Computed values

## Au$_{2}$CdPbS$_{3}$Te (space group Cm, no. 8)
r²SCAN results
remark: doubtful: the cell's symmetry or starting geometry may have kept it from a lower structure
electronic density of states near the Fermi level (within about 0.2 eV): 0.449 states/eV per atom

## VC (space group Cmcm)
PBEsol results
electronic density of states near the Fermi level (within about 0.2 eV): 0.514 states/eV per atom
average electron speed at the Fermi level: 4.587 10⁵ m/s

## Mn8Ge (space group I4/mmm), +1.6% biaxial strain in the (001) plane, other dimensions held
MS-PBEl results
electronic density of states near the Fermi level (within about 0.2 eV): 1.021 states/eV per atom

## Fe$_{2}$PbSi (space group P4/mmm, no. 123)
WC results
electronic density of states near the Fermi level (within about 0.2 eV): 0.779 states/eV per atom
average electron speed at the Fermi level: 3.158 10⁵ m/s
spin polarization near E$_{F}$: -41.91 %
largest atomic spin magnetic moment: 1.702 Bohr magnetons

## SnCdSeTe (space group R3m, no. 160), same cell size and shape as SnGeSeTe
LDA results
electronic density of states near the Fermi level (within about 0.2 eV): 0.148 states/eV per atom

## TaW$_{2}$C$_{2}$ (space group P6$_{3}$/mmc, no. 194)
PBEsol results
electronic density of states near the Fermi level (within about 0.2 eV): 0.521 states/eV per atom

## Ni$_{3}$Pt$_{4}$Cu (space group P4/mmm, no. 123)
r²SCAN results
electronic density of states near the Fermi level (within about 0.2 eV): 0.865 states/eV per atom
spin polarization near E$_{F}$: -58.19 %
G$_{H}$: 91.38 GPa
E$_{Hill}$: 241.8 GPa
C$_{11}$: 365.5 GPa
C$_{12}$: 146.2 GPa

## MoNiAg2Al6 (space group Amm2), -3% uniaxial strain along [100], other dimensions held
MS-PBEl results
electronic density of states near the Fermi level (within about 0.2 eV): 0.308 states/eV per atom